Computed values

* Ca6CoN5 (P63/mcm): HSE computed least direct gap 1.86 eV
* C12H14N2O6P2Zn (P-1): HSE computed least direct gap 4.05 eV, computed band gap with spin-orbit coupling 4.03 eV
* D022 VAl3 (I4/mmm): r²SCAN nearest neighbours (Al–Al) 2.65 Å, nearest neighbours (V–Al) 2.65 Å
* intermetallic ScRuRhIn (Pmmm): r²SCAN states at the Fermi level 0.45 per eV per atom
* intermetallic V2Pd3 (I4/mmm): r²SCAN field gradient Vzz (V) 2.98 ×10²¹ V/m², field gradient's asymmetry (V) 0.55, quadrupole coupling size (V) 3.75 MHz, highest NQR line (V) 0.779 MHz
* intermetallic Zr5Ga (P-62m): r²SCAN permittivity at 633 nm (ε1) -5.8, permittivity at 633 nm (ε2) 31
* thallium rhodium oxide (TlRhO2) (P2_1/m): r²SCAN+rVV10 energy of formation -0.83 eV per atom
* rubidium thallium niobium bromide (RbTl2NbBr8) (P2/m): r²SCAN+rVV10 shifted to the HSE06 gap refractive index at long wavelengths 2.48, electronic permittivity 6.17, refractive index at 589 nm 1.82, birefringence at long wavelengths 0.526, birefringence at 589 nm 1.097, onset of direct absorption at 1 per μm 1.22 eV
* lanthanum titanium rhodium arsenide (La2TiRh4As3) (P-4m2): r²SCAN states at the Fermi level 0.62 per eV per atom
* Zr2NiRuSb2 (I-42d): r²SCAN electrons per atom (filled shells, Sb 5s) 1.5, band centre from the valence band top (filled shells, Sb 5s) -10.01 eV, electrons per atom (filled shells, Sb 5p) 3.6, band centre from the valence band top (filled shells, Sb 5p) -3.44 eV
* intermetallic BaAu4Al4 (I4/m): r²SCAN elastic constant (C11) 132 GPa, elastic constant (C12) 83.6 GPa, elastic constant (C13) 45.4 GPa, elastic constant (C33) 194 GPa, elastic constant (C44) 30.7 GPa, elastic constant (C66) 55.6 GPa
* Al3AsSe3 (Cm): r²SCAN+rVV10 mean electron mass 0.38 electron masses